Al2 Cu1 Se4 (1 0 1) (space group I-42m), 14.3 Å slab
functional: GGA-PBEsol
electronic density of states near the Fermi level (within about 0.2 eV): 0.634 states/eV per atom

Bi1 In1 S2 (space group C2/m)
functional: DFT-LDA
electronic density of states near the Fermi level (within about 0.2 eV): 0.152 states/eV per atom

Ti2NbMoC4 (space group R-3m), (11-20) surface, 7.7 Å film
functional: HISS
electronic density of states near the Fermi level (within about 0.2 eV): 0.279 states/eV per atom

Fe1 Rh1 Ti4 (1 0 1) (space group P4/mmm), 5.7 Å slab
functional: GGA-PBEsol
electronic density of states near the Fermi level (within about 0.2 eV): 1.047 states/eV per atom

L12 Pd3Ag (1 1 1), 9.0 Å slab
functional: r2SCAN+SOC
electronic density of states near the Fermi level (within about 0.2 eV): 1.152 states/eV per atom

La3 P2 (11-20) (space group R-3m), 6.2 Å slab
functional: GGA-PBEsol
electronic density of states near the Fermi level (within about 0.2 eV): 1.007 states/eV per atom

As1 La1 Ni1 Rh1 Sn1 (1 0 0) (space group P4/nmm), 8.6 Å slab
functional: HSE
electronic density of states near the Fermi level (within about 0.2 eV): 0.518 states/eV per atom

PtPd8Sn2 (space group Immm), (001) surface, 11.8 Å film
functional: r2SCAN+SOC
electronic density of states near the Fermi level (within about 0.2 eV): 0.535 states/eV per atom

CoNiAs (space group F-43m), (110) surface, 5.7 Å film
functional: HSE
electronic density of states near the Fermi level (within about 0.2 eV): 0.305 states/eV per atom

PdGeBi (space group C2/m)
functional: GGA-PBEsol
electronic density of states near the Fermi level (within about 0.2 eV): 0.347 states/eV per atom
G_VRH: 23.58 GPa
modulus of elasticity (Hill average): 64.91 GPa
ν_VRH: 0.376
polycrystalline longitudinal elastic wave velocity vl: 3.478 km s⁻¹
isotropic aggregate VS: 1.548 km s⁻¹

Ag1 Al1 La1 Y1 (1 1 0) (space group P4mm), 7.6 Å slab
functional: r²SCAN
electronic density of states near the Fermi level (within about 0.2 eV): 0.864 states/eV per atom

Al1 Cu2 Ni1 (11-20) (space group R3m), 5.2 Å slab
functional: GGA-PBEsol
electronic density of states near the Fermi level (within about 0.2 eV): 0.577 states/eV per atom

Ag3 Al1, (11-20)-oriented slab, approx. thickness 9 Å, Au instead of the outermost Ag
functional: HSE12s
electronic density of states near the Fermi level (within about 0.2 eV): 0.239 states/eV per atom

Al3 Au1 Rh2 Zr3 (10-10) (space group P-62m), 6.3 Å slab
functional: GGA-PBEsol
electronic density of states near the Fermi level (within about 0.2 eV): 0.851 states/eV per atom

Au3 Cu2 In1 (0 1 0) (space group Cmmm), 19.4 Å slab
functional: TASK
electronic density of states near the Fermi level (within about 0.2 eV): 0.273 states/eV per atom

CaAu2Al (space group R-3m), (11-20) surface, 4.5 Å film
functional: GGA-PBEsol
remark: doubtful
electronic density of states near the Fermi level (within about 0.2 eV): 0.317 states/eV per atom

Al5 Co1 Cu4 (space group C2/m)
functional: OFR2
electronic density of states near the Fermi level (within about 0.2 eV): 0.334 states/eV per atom

Hf2 Si2 Ta1, (100)-oriented slab, thickness ≈ 14 Å, indices referred to the ordered cell, Nb substituted for the outermost Hf
functional: GGA-PBEsol
electronic density of states near the Fermi level (within about 0.2 eV): 0.736 states/eV per atom

Au2 Pd1 (space group R-3m)
functional: r²SCAN
electronic density of states near the Fermi level (within about 0.2 eV): 0.407 states/eV per atom

Sc4AgCu2Ga (space group R-3m), (10-10) surface, 4.0 Å film
functional: HSE
electronic density of states near the Fermi level (within about 0.2 eV): 0.685 states/eV per atom

Co1 Ir2 Ti4 (space group R-3m)
functional: GGA-PBEsol
electronic density of states near the Fermi level (within about 0.2 eV): 0.875 states/eV per atom
DOS spin polarization near EF: 20.86 %
G_VRH: 57.61 GPa
modulus of elasticity (Hill average): 156.8 GPa
c11: 264.6 GPa
c12: 145.1 GPa

Al4 Co1 Ir2 (0001) (space group R-3m), 6.6 Å slab
functional: r²SCAN
electronic density of states near the Fermi level (within about 0.2 eV): 0.528 states/eV per atom

Ru2 Sn1 U2 (space group P4/mbm)
functional: HSE
electronic density of states near the Fermi level (within about 0.2 eV): 0.345 states/eV per atom

Ga5 La4 Y1 (1 0 1) (space group P4/mmm), 7.2 Å slab
functional: GGA-PBEsol
electronic density of states near the Fermi level (within about 0.2 eV): 0.863 states/eV per atom

Cr1 Ir3 (0 0 1) (space group Pmmn), 9.3 Å slab
functional: vdW-DF-C09
electronic density of states near the Fermi level (within about 0.2 eV): 1.379 states/eV per atom

Fe2 Ni2 Pd1 Pt1 (1 0 1) (space group P4/mmm), 5.1 Å slab
functional: HSE
electronic density of states near the Fermi level (within about 0.2 eV): 0.403 states/eV per atom
DOS spin polarization near EF: -29.64 %
maximum local spin moment: 3.475 μB

Ge1 In4 S3 (0 0 1) (space group Pmmn), 8.5 Å slab
functional: optPBE-vdW
electronic density of states near the Fermi level (within about 0.2 eV): 0.182 states/eV per atom

Mo9 W1 (1 1 0) (space group P4/mmm), 6.6 Å slab
functional: r2SCAN+SOC
remark: doubtful
electronic density of states near the Fermi level (within about 0.2 eV): 0.757 states/eV per atom

Co8 Si1 (1 1 0) (space group I4/mmm), 5.2 Å slab
functional: r²SCAN
electronic density of states near the Fermi level (within about 0.2 eV): 0.659 states/eV per atom
DOS spin polarization near EF: -43.26 %
maximum local spin moment: 1.918 μB

Cu1 Mg1 Se4 Zn2 (space group I-42m)
functional: SOGGA
electronic density of states near the Fermi level (within about 0.2 eV): 0.631 states/eV per atom

Ga1 Hf1 Ru1 (space group P-62m)
functional: TASK
electronic density of states near the Fermi level (within about 0.2 eV): 0.243 states/eV per atom

Mg4Pt2PdAg (space group R-3m), (11-20) surface, 11.2 Å film
functional: vdW-DF2
electronic density of states near the Fermi level (within about 0.2 eV): 0.361 states/eV per atom